| Formula | Symmetry | Method | Bulk elastic modulus [GPa] |
|---|---|---|---|
| BaAgZn2Ga | Imm2 | HSE06 | 46 |
| YAgSeS | Cm | PET-OMAD-S (machine-learned potential) | 48 |